Formula	Space group	System	Method	Remark	Vacancy–solute binding energy, positive for attraction [eV]
Ru2Al3	I4/mmm	Si migration by the vacancy mechanism, on Al's site, paired with a vacancy of Al	RPBE on r2SCAN geometries	not checked against measurements	0.14